Computed values

crystal  symmetry  theory  volume [Å³ per atom]
MgGeN2  R3m  PBE+D3(BJ)  12.3